DFT results

* monoclinic Cu₂Al₂SeS₃ (C2, monoclinic), temperature: 300, mass of: Al, mass: 115.6: Boltzmann equation in the hybrid HSE06, with Al's mass set to 115.6 average κL at 300 K (HSE06 BTE, one element's mass modified) 8.53 W/(m K), κL along the highest-κL direction with one element's mass modified (BTE, HSE06, 300 K) 9.48 W/(m K), lowest directional κL at 300 K from the HSE06 phonon Boltzmann transport equation with one element's mass modified 7.86 W/(m K), lattice thermal conductivity anisotropy ratio κ_max/κ_min at 300 K (BTE, HSE06, one element's mass changed) 1.21, HSE06-BTE mean phonon thermal conductivity κph at 300 K with no isotope disorder and the mass of one element substituted 8.57 W/(m K), average fractional linewidth Γ/ω at T = 300 K from the HSE06 phonon BTE with a fictitious mass for one atomic species 2.48 %
* Mg3MoN4 (Pmn21), temperature: 300, grain: 20, mass of: Mo, mass: 24.3: Boltzmann equation in the hybrid HSE06, with Mo's mass set to 24.3 average κL at 300 K (HSE06 BTE, one element's mass modified) 39.23 W/(m K), κL along the highest-κL direction with one element's mass modified (BTE, HSE06, 300 K) 41.65 W/(m K), lowest directional κL at 300 K from the HSE06 phonon Boltzmann transport equation with one element's mass modified 35.97 W/(m K), lattice thermal conductivity anisotropy ratio κ_max/κ_min at 300 K (BTE, HSE06, one element's mass changed) 1.16, HSE06-BTE mean phonon thermal conductivity κph at 300 K with no isotope disorder and the mass of one element substituted 41.39 W/(m K), average fractional linewidth Γ/ω at T = 300 K from the HSE06 phonon BTE with a fictitious mass for one atomic species 0.66 %